crystal & symmetry & functional & remark & average distance from the Mn site to its 4 nearest neighbors [Å] \\
\hline
ordered MnS₀.₇₅Te₀.₂₅ & Cm & r2SCAN & not the ground state & 2.527 \\
Mn6SSe2Te3 & Pm & r2SCAN & not the ground state & 2.646 \\